Computed values

Q: What does DFT (r2SCAN) give for MnPd8Bi2 [Immm]?
A: The density of states at the Fermi energy is 0.33 per eV per atom.

Task: estimate the DFT (r2SCAN) result for Sr3Rh4Ge4 [Immm].
Answer: width of the hyperbolic frequency range 0.00 eV and average interband ε₂ between 800 and 2500 nm 33

Task: estimate the DFT (r2SCAN) result for triclinic Ba2PaOsO8 [P-1].
Answer: NN Os–O separation 1.81 angstrom, NN Pa–O separation 1.97 angstrom and NN Ba–O separation 2.62 angstrom

Q: What does DFT (r2SCAN) give for NiPd5Au6 [Immm]?
A: The Bader volume averaged over Ni sites is 11.4 Å3, the Bader volume averaged over Pd sites is 15.2 Å3 and the Bader volume averaged over Au sites is 17.3 Å3.

Q: What does DFT (r2SCAN) give for HfGe2 [P6222]?
A: The L* value is 82, the a* is 2, the color parameter b* is -1 and the chroma C* is 2.

Task: estimate the r²SCAN+rVV10 shifted to the HSE06 gap result for NaCu2AuCl8 [P2/m].
Answer: RI at 589 nm (26° from the c axis) 1.95, 589 nm refractive index along an indicatrix axis inclined at 27° to a 2.22 and refractive index n_b at 589 nm 2.52

Q: What does r²SCAN+U give for monoclinic NiAu2ScO6 [C2/c]?
A: The nickel 3d density of states at the Fermi energy per eV per nickel atom is 0.28, the gold 5d density of states at the Fermi energy per eV per gold atom is 0.23, the scandium 3d density of states at the Fermi energy per eV per scandium atom is 0.022 and the oxygen 2p density of states at the Fermi energy per eV per oxygen atom is 0.34.

Task: estimate the DFT (r2SCAN) result for orthorhombic Ti3CP [Cmcm].
Answer: imaginary part of the interband dielectric function at 3 eV 13 and imaginary part of the interband dielectric function at 5 eV 10

Q: What does DFT (r2SCAN) give for orthorhombic ordered BaGa1.5Al0.5 [Fmmm]?
A: The imaginary part of the interband dielectric function at 3 eV is 12 and the imaginary part of the interband dielectric function at 5 eV is 7.8.

Task: estimate the hybrid DFT (HSE06) result for triclinic C22H36N4O8 [P-1].
Answer: calculated energy band gap 4.9 eV

Q: What does r²SCAN + spin-orbit coupling give for triclinic BaHgP2O7 [P-1]?
A: The energy separation of the spin-split valence bands is 0.00 meV, the valence-band spin-splitting coefficient α is 0.00 eV Å, the spin splitting of the conduction band is 0.00 meV and the conduction-band spin-splitting coefficient α is 0.00 eV Å.

Task: estimate the hybrid DFT (HSE06) result for La2HfPt3Ge4 [P-4m2].
Answer: calculated energy band gap 0.0 eV